Simulation summary

formula  theory  remark  electron barrier from the first layer into the second [eV]  hole barrier from the first layer into the second [eV]  theoretical first layer's gap [eV]  theoretical second layer's gap [eV]  experimental value
junction between Al0.9375In0.0625P and AlP0.5625As0.4375, coherently strained to (110)-oriented GaP  HSE06 + SOC  -  -0.032  -0.303  2.108  1.773  -
junction between aluminum arsenide and gallium arsenide, coherently strained to (001)-oriented Al0.5625Ga0.4375As  HSE06 + SOC  -  -0.101  -0.597  1.983  1.286  the interface of AlAs with GaAs: valence band offset 0.45 eV (GaAs's edge is the higher, summary of experimental conduction and valence offsets); the interface of GaAs with AlAs: conduction band offset 0.29 eV (AlAs's edge is the higher, 300 K)
junction between zinc telluride and Cd0.875Zn0.125Se, coherently strained to (001)-oriented ZnTe  HSE06 + SOC  -  -1.329  0.771  1.989  1.431  -
junction between InSb0.375As0.625 and InSb0.1875As0.8125, coherently strained to (001)-oriented GaSb  HSE06 + SOC  a layer has next to no gap  -0.106  0.195  0.022  0.111  -